According to GGA-PBEsol, ScGaAlN3 in I4mm (-0.8% uniaxial strain along [001]) has a volume of 10 Å³/atom.

At the GGA-PBEsol level, Li2CdIn in F-43m shows a volume of 18 Å³/atom.

According to rVV10, xenon dibromide in I4/mmm has a volume of 43 Å³/atom.

At the GGA-PBEsol level, V2Pt3Zn in P4/mmm shows a volume of 14 Å³/atom.

At the GGA-PBEsol level, Sc2CuAgSn2S6 in Cm shows a volume of 20 Å³/atom.

At the r²SCAN level, Pb2Ge3S2Se3 in R3m (at 0.5 GPa) shows a volume of 24 Å³/atom.

At the BLYP level, ScCdGa in P-6m2 shows a volume of 21 Å³/atom.

According to r2SCAN-L, ZrCdAg2 in I-4m2 has a volume of 19 Å³/atom.

At the AM05 level, MgHgZnSe3 in P3m1 (-1% biaxial strain in the (11-20) plane) shows a volume of 26 Å³/atom.

At the PET-OMat-S (machine-learned potential) level, K2RhO2F in P-3m1 shows a volume of 14 Å³/atom.

At the GGA-PBEsol level, NaFe2BiO6 in R3 shows a volume of 10 Å³/atom.

According to r²SCAN, Na2MnSnTe4 in P-4 (remark: doubtful: it relaxed to a cell whose proportions differ from the given one's by over 8%) has a volume of 37 Å³/atom.